Calculated properties

crystal; system; functional; remark; result
Ru (0001), bare; "reaction AlMe2(OiPr) → AlMe(OiPr)* + Me* (AlMe2(OiPr) = isopropoxodimethylaluminium) at a full inhibitor layer of acetylacetone (enol) (bound by Hacac → C5H7O2* + ½ H2; 2.5 per nm²), less one molecule per cell,, cell footprint 1.57 nm²"; r2SCAN+rVV10; not checked against measurements; "energy of the transition state with respect to the separated reactants -1.59 eV; reaction barrier from the adsorbed state 0.14 eV"
InGaZnO4 in the amorphous state; reaction Zn-O + H2O → Zn-OH + H-O of one molecule with one Zn-O bond, one scissile bond (1.97 Å, chosen for a low TS), attacked Zn center bound to 4 O, leaving-group O to 2 Zn and 2 In at 84°, 113° and 166° to the scissile bond; PBE0-D3(BJ) on r2SCAN+rVV10 geometries; "barely checked against measurements; a learned potential made the glass; other bonds change too; probably about 0.2 eV too low, to judge by coupled cluster on molecules; the search is unsure in glasses with a metal; the attacked bond doesn't fully break"; TS energy (relative to the isolated molecule and bare glass) -0.02 eV